Calculated properties

HSE06-D3//r2SCAN+rVV10 predicts that CoCp2 adsorbed on dried amorphous SiO2, with strained, exposed Si and 1.4 free OH per nm² (undissociated, 0.69 molecules/nm²) (remark: the same calculation in r2SCAN+rVV10 missed its lab check; one small patch, and a learned potential made the glass; the surface is metastable, as it has a lower form) has an adsorption energy (negative if bound) of -0.87 eV.